(001)-oriented m-Hf0.5Zr0.5O2 (P21/c) between two platinum (110) electrodes shorted to each other (8 cation planes thick, ordered alloy, clamped to the polar phase's lattice, twofold axis a along the polar phase's long axis, fcc Pt strained to fit the film, abrupt single-domain model, at the narrower of its two interfaces) was studied in r2SCAN+rVV10 (remark: not checked against measurements; the electrode is strained by up to 5.7%; an electrode reconstructed), where its distance between the film's outermost cation plane and the first electrode plane equals 2.57 Å, its buckling of the first electrode layer equals 0.90 Å, its net charge of the nearer electrode half by Bader partitioning, normalised to interface area equals -0.54 e/nm², its mean QTAIM charge of the outermost O atoms in the film equals -1.15 e and its height of the film's outermost O atom relative to its last cation plane equals 1.19 Å. Within r2SCAN+rVV10, a short-circuited TaN(111)/Hf0.5Zr0.5O2(001)/TaN(111) capacitor with a polar Pca2_1 film and Ta-terminated electrodes (8 cation planes thick, ordered alloy, rock-salt TaN strained to fit the film, abrupt single-domain model, polarization counted from cubic fluorite, with 1/2 O removed and 1/2 N added for each outermost cation at its top interface, polarized toward the top interface, at the interface that the polarization points toward) (remark: not checked against measurements; an electrode reconstructed; the film reconstructed here) is found to have a distance between the film's outermost cation plane and the first electrode plane of 2.60 Å, a buckling of the first electrode layer of 0.29 Å, a net charge of the nearer electrode half by Bader partitioning, normalised to interface area of 4.98 e/nm², a mean QTAIM charge of the outermost N atoms in the film of -1.73 e, a mean QTAIM charge of the outermost O atoms in the film of -1.34 e and a height of the film's outermost N atom relative to its last cation plane of 1.25 Å. Within r2SCAN+rVV10, a polar tetragonal (P4mm) BaTiO3(001) slab between the (001) faces of two short-circuited platinum electrodes (17 cation planes thick, ending in TiO2, fcc Pt strained to fit the film, abrupt single-domain model, with Al in place of all the outermost cations at its top interface, polarized toward the top interface, reached by spontaneous reversal from the opposite polarity, at the interface that the polarization points toward) (remark: not checked against measurements) is found to have a distance between the film's outermost cation plane and the first electrode plane of 2.18 Å, a buckling of the first electrode layer of 0.00 Å, a net charge of the nearer electrode half by Bader partitioning, normalised to interface area of 0.62 e/nm², a mean QTAIM charge of the outermost O atoms in the film of -1.37 e and a height of the film's outermost O atom relative to its last cation plane of 0.06 Å. Within r2SCAN+rVV10, a wurtzite-type Al0.67Sc0.33N(0001) capacitor with Ti-terminated TiN(111) electrodes at zero bias (8 cation planes thick, ordered alloy with zigzag chains of the rarer cation, rock-salt TiN strained to fit the film, single domain, with Mg in place of all the outermost cations at its top interface, polarized away from the top interface, at the interface that the polarization points away from) (remark: not checked against measurements; the electrode is strained by up to 5.6%) is found to have a distance between the film's outermost cation plane and the first electrode plane of 2.56 Å, a buckling of the first electrode layer of 0.03 Å, a net charge of the nearer electrode half by Bader partitioning, normalised to interface area of 9.53 e/nm², a mean QTAIM charge of the outermost N atoms in the film of -2.03 e and a height of the film's outermost N atom relative to its last cation plane of 1.21 Å.